Within PBEsol, a Zn substitutional on Ga in AgGa2AsSe2 (No. 119) (site fraction 1/10) is found to have a substitution energy of 0.38 eV.
Sc3Ru2Ir (10-10) (No. 164) (d_slab = 3.9 Å) was studied in HSE06, where its density of states within about 0.2 eV of the Fermi level equals 0.419 states/eV per atom.
Within r2SCAN+rVV10, Fe substituting for Co in ZrCoNiSn (F-43m) (1 in 8) (remark: doubtful: the cells may be in different spin or electronic states, so their differences needn't come from the stated change) is found to have a density of states within about 0.4 eV of the Fermi level of 0.548 states/eV per atom.
Nb4Ru5Zn (110) (No. 123) (d_slab = 8.9 Å) was studied in vdW-DF2 (remark: doubtful), where its density of states within about 0.2 eV of the Fermi level equals 0.679 states/eV per atom.
Mo2GaB (11-20) (No. 194) (d_slab = 7.7 Å) was studied in LDA, where its density of states within about 0.2 eV of the Fermi level equals 0.677 states/eV per atom.
Within r²SCAN, a neutral Ti vacancy (site 3 of 4) in Ti4NbCN4 (R3m) (40-atom cell) is found to have a density of states within about 0.4 eV of the Fermi level of 0.351 states/eV per atom.
Within LDA, Cu4Si (110) (No. 87) (d_slab = 4.0 Å) is found to have a density of states within about 0.2 eV of the Fermi level of 0.481 states/eV per atom.
Within EAM (force field), Co4PdNi (010) (No. 38) (d_slab = 6.4 Å) is found to have a surface energy of 2.06 J/m2.